DFT-PBEsol predicts that B<sub>2</sub>Al<sub>2</sub>PAs<sub>3</sub> (Cm, monoclinic) (remark: without LO-TO splitting) has a highest optical phonon frequency at Γ of 658 cm⁻¹. DFT-r2SCAN predicts that Ba<sub>2</sub>NiCuAs<sub>2</sub> (P-6m2, hexagonal) has a N(E) within ~0.2 eV of E<sub>F</sub> of 0.515 states/eV per atom, an isotropically averaged Drude plasma energy of 2.922 eV, an intraband plasma frequency ω<sub>p</sub> (E ∥ ab) of 3.576 eV, a direction-averaged ρλ of 31.49 10⁻¹⁶ Ω m² and a ρλ figure of merit for basal-plane transport of 21.03 10⁻¹⁶ Ω m². r²SCAN+D3(BJ) predicts that ScBrCl<sub>2</sub> (P1, triclinic) has a mean nearest-neighbour (NN) distance of chlorine for a coordination number of 2 of 2.492 angstrom. DFT-r2SCAN predicts that FeCoGe4 (Cmmm) has a net magnetic moment μ of 0.2 μ_B/atom. PET-OMat-S (machine-learned potential) predicts that ordered Ga<sub>1.5</sub>Al<sub>0.5</sub>PN (Amm2, orthorhombic) has a lowest zone-center optical phonon frequency (negative if imaginary) of 93.50 cm⁻¹. r²SCAN+rVV10 predicts that YCuP<sub>2</sub> (I-4m2, tetragonal) has a N(E) within ~0.2 eV of E<sub>F</sub> of 0.212 states/eV per atom and a mean carrier speed at the Fermi energy of 5.084 10⁵ m/s. SevenNet-l3i5 (machine-learned potential) gives V<sub>5</sub>Au (Cmmm, orthorhombic) a formation energy per atom of 0.0 eV/atom. rMS-RPBEl predicts that Ga2AlBN4 (R3m) has a conduction-band effective mass of 0.25 m_0. SevenNet-l3i5 (machine-learned potential) gives SrRuPb<sub>2</sub>O<sub>6</sub> (R-3, rhombohedral) a bulk modulus B of 82 GPa. DFT-r2SCAN predicts that Hf<sub>4</sub>RhCu (P4/mmm, tetragonal) has a crystallographic density D<sub>x</sub> of 13.07 g/cm³, a mean nearest-neighbour distance of 2.830 angstrom, a unit cell dimension a of 3.209 angstrom, a lattice parameter c of 10.86 angstrom and a Cu-site bond length averaged over the 12 nearest neighbours of 2.966 angstrom. rVV10 predicts that Hf<sub>3</sub>TeS<sub>2</sub>H<sub>3</sub>Br<sub>3</sub> (Cm, monoclinic) (remark: doubtful) has a conduction-band effective mass of 0.66 m_0. DFT (LDA) gives Al2Ga2GeAs2Se (C2) a conduction-band effective mass of 0.07 m_0. DFT-PBEsol predicts that Sc2SbSe (R-3m) has a lowest zone-center optical phonon frequency (negative if imaginary) of 143.7 cm⁻¹, a 300 K lattice-scattering resistivity in the basal plane of 29.97 micro-ohm cm, a phonon-limited resistivity along the c axis at room temperature of 38.80 micro-ohm cm, a λ<sub>e</sub>-ph of 0.395 and a 300 K electron mean free path of 5.233 nm. DFT-r2SCAN predicts that MgIr<sub>2</sub>Sn<sub>2</sub> (P-3m1, trigonal) (-0.75% equibiaxial strain in (11-20)) has an out-of-plane strain normal to (11-20) of 0.736 %. DFT-HSE06 predicts that rhombohedral BaBiO<sub>3</sub> (uniaxial strain ∥ [0001]: -0.8%) has a calculated bandgap energy of 1.0 eV. DFT-r2SCAN gives Ag<sub>3</sub>VTe<sub>4</sub> (P-43m, cubic) (+1% equibiaxial strain in (110)) a volume per atom of 33 A^3/atom. WC predicts that Ba<sub>2</sub>GeSe<sub>4</sub> (Ama2, orthorhombic) has a calculated smallest direct gap of 1.952 eV. PET-OMat-S+D3(BJ) (machine-learned potential) predicts that solid hydrogen peroxide (HO) (+2.4% equibiaxial strain in (110)) has a lowest zone-center optical phonon frequency (negative if imaginary) of 89.94 cm⁻¹. DFT-PBEsol gives PtGe (P3m1) (remark: without LO-TO splitting) a highest optical phonon frequency at Γ of 235 cm⁻¹. GFN1-xTB (tight binding) gives ordered In<sub>0.5</sub>Al<sub>0.5</sub>P<sub>0.25</sub>As<sub>0.75</sub> (R3m, rhombohedral) ([1-100]–[11-20] shear strain: +2.25%) a lowest zone-center optical phonon frequency (negative if imaginary) of 14.52 cm⁻¹. DFT-r2SCAN predicts that NiIn<sub>2</sub> (Fm-3m, cubic) has a N(E) within ~0.2 eV of E<sub>F</sub> of 0.434 states/eV per atom, a mean carrier speed at the Fermi energy of 9.977 10⁵ m/s, an isotropically averaged Drude plasma energy of 7.767 eV and a direction-averaged ρλ of 8.406 10⁻¹⁶ Ω m². PET-OMAD-S (machine-learned potential) gives NbTiC<sub>2</sub> (Pmmn, orthorhombic) a lowest zone-center optical phonon frequency (negative if imaginary) of 167.7 cm⁻¹. DFT (LDA) gives ordered Cd<sub>0.2</sub>Mg<sub>0.8</sub>S<sub>0.2</sub>Se<sub>0.8</sub> (I-4m2, tetragonal) a volume per atom of 25 A^3/atom. DFT-r2SCAN gives In3Ga3P5Bi (Cm) a crystallographic density D<sub>x</sub> of 5.144 g/cm³, a mean nearest-neighbour distance of 2.447 angstrom, a unit cell dimension a of 15.27 angstrom, a unit-cell edge length b of 4.100 angstrom, a lattice parameter c of 9.821 angstrom and a β (conventional cell) of 105.5 deg.